{"formula": "bare Ge(100) in the p(2×2) buckled-dimer reconstruction", "case": "surface Ge atom (bonded to 3 Ge, and to N of the adsorbate; 0.7 Å below the adsorbate-free surface's top heavy atom; one of 2 alike) beside the adsorbed product of the step N2H4 → NHNH2* + H* (N2H4 dissociates at a bond to H), adsorbed at a surface density of 0.78 × 10¹⁴ per cm²", "xc": "PBEsol ΔSCF on r2SCAN+rVV10 geometries", "remark": "a 3p hole stands in for the 3d one; the product may have lower forms", "Ge 3d5/2 core-level binding energy (CLBE, from the surface's pre-adsorption vacuum level, aligned to one measured peak) [eV]": 34.19, "Ge 3d5/2 chemical shift referenced to the substrate's own Ge 3d5/2 line [eV]": 0.36}